Calculated properties

| crystal | system | theory | remark | result |
|---|---|---|---|---|
| monoclinic zirconia | La_Zr-C_O, charge +3, at a 3-fold site of O, C1 symmetry, local vibrational mode: the 3rd highest of 3 | r2SCAN | its lab check passed, but had no case like this; the structure may be metastable in r2SCAN | isotope shift of the harmonic wavenumber (¹³C in place of ¹²C at the defect's C) -5.2 cm-1 |
| SiH3Cl/CO-covered δ-Ni2Si(100) (b < a < c, Ni-terminated, 5.7 CO/nm²) | A = 1.05 nm² | RPBE//rev-vdW-DF2 | the same calculation in rev-vdW-DF2 missed its lab check on clean surfaces; the layer rearranges into a higher form than its reference, and a lower one may exist; it may split as it lands | adsorption energy (negative if bound) -0.47 eV; change in adsorption energy from the clean surface (positive if weaker) 0.60 eV |
| pristine (0001) facet of β-phase Si3N4 | Hf atom (bonded to 4 N, and to 3 N of the surface) of intact adsorbed Hf(NEtMe)4, areal coverage of 0.67 per square nanometer | r²SCAN ΔSCF on r²SCAN+rVV10 geometries | its lab check passed, but had no case like this; the surface is metastable, as it has a lower form; partly dissociated, with a bond stretched by over 18%; its calibration, in a metal, may not carry over; less sure, as electrons probably drifted into a level that the hole pulls down; less sure for a transition metal in a compound | core-level Hf 4f7/2 binding energy (from the vacuum level of the adsorbate-free surface, calibrated to one measured line) 22.12 eV |
| beryllium- and silicon-codoped wurtzite GaN, with 16.7% and 16.7% of cation sites occupied, respectively | 0 GPa, one Ga32Be8Si8N48 quasirandom supercell, spatially uniform +P to −P switching through P6_3/mmc | PBEsol | not checked against measurements | switching barrier 459.9 meV per formula unit; energy of the reversed state relative to the start, with the dopants left in place 1.3 meV per formula unit; spontaneous polarization (half the charge switched along c) 142.1 μC/cm² |